Calculated properties

Q: What does DFT (r2SCAN) give for the (10-10) surface of Ba2SrO3 (space group P-3m1) (ending in BaO over SrO, from the bulk band edges)?
A: The IP is 3.5 eV.